DFT-r2SCAN predicts that Al/W co-doped orthorhombic Pbcn HfO₂ with 6.25% Al and 3.12% W on the cation sites (stress-free, one quasi-random Hf29Al2WO64 cell) (remark: not checked against measurements) has a shortest edge of the pseudocubic cell of 4.871 Å, a middle edge of the pseudocubic cell of 5.183 Å and a longest edge of the pseudocubic cell of 5.701 Å.
DFT-r2SCAN gives Al/Mo co-doped orthorhombic Pbcn HfO₂ with 6.25% Al and 3.12% Mo on the cation sites (stress-free, one quasi-random Hf29Al2MoO64 cell) (remark: not checked against measurements) a shortest edge of the pseudocubic cell of 4.871 Å, a middle edge of the pseudocubic cell of 5.181 Å and a longest edge of the pseudocubic cell of 5.701 Å.
r²SCAN+rVV10 predicts that antipolar o-HfO₂ (Pbca) with 12.5% Gd cation substitution compensated by 3.12% vacancies on the O sublattice (clamped to the polar phase's (111) plane at 0% biaxial strain, in its own lowest orientation, one quasi-random Hf28Gd4O62 cell) (remark: not checked against measurements) has a shortest edge of the pseudocubic cell of 5.053 Å, a middle edge of the pseudocubic cell of 5.124 Å and a longest edge of the pseudocubic cell of 5.234 Å.
DFT (LDA) predicts that antipolar Pbca-ZrO₂ with 1.56% O-site vacancies that are not charge-compensated (clamped to the polar phase's (001) plane at 0% biaxial strain, in its own lowest orientation, Zr32O63 cell) (remark: not checked against measurements) has a shortest edge of the pseudocubic cell of 4.988 Å, a middle edge of the pseudocubic cell of 5.016 Å and a longest edge of the pseudocubic cell of 5.213 Å.
DFT-PBEsol gives the tetragonal polymorph of HfO₂ (P42/nmc) with 12.5% of its cation sites taken by Sc and 6.25% by Mo (stress-free, one quasi-random Hf26Sc4Mo2O64 cell) (remark: not checked against measurements; the tetragonal cell is distorted, and is tetragonal only on average) a shortest edge of the pseudocubic cell of 5.043 Å, a middle edge of the pseudocubic cell of 5.066 Å and a longest edge of the pseudocubic cell of 5.153 Å.
DFT-PBEsol gives the P21/c monoclinic phase of HfO₂ with La dopants on 3.12% of cation sites and P co-dopants on 3.12% (stress-free, one quasi-random Hf30LaPO64 cell) (remark: not checked against measurements) a shortest edge of the pseudocubic cell of 5.127 Å, a middle edge of the pseudocubic cell of 5.172 Å and a longest edge of the pseudocubic cell of 5.345 Å.
DFT (LDA) predicts that (Y, Ta):Hf₀.₅Zr₀.₅O₂, antipolar orthorhombic Pbca, Y/(all cations) = 6.25%, Ta/(all cations) = 6.25% (clamped to the polar phase's (001) plane at +2% biaxial strain, in its own lowest orientation, one quasi-random Hf14Zr14Y2Ta2O64 cell) (remark: not checked against measurements) has a shortest edge of the pseudocubic cell of 4.896 Å, a middle edge of the pseudocubic cell of 5.107 Å and a longest edge of the pseudocubic cell of 5.306 Å.
DFT-PBEsol predicts that (Sr, W):Hf₀.₅Zr₀.₅O₂, antipolar orthorhombic Pbca, Sr/(all cations) = 6.25%, W/(all cations) = 6.25% (stress-free, one quasi-random Hf14Zr14Sr2W2O64 cell) (remark: not checked against measurements) has a shortest edge of the pseudocubic cell of 5.037 Å, a middle edge of the pseudocubic cell of 5.090 Å and a longest edge of the pseudocubic cell of 5.240 Å.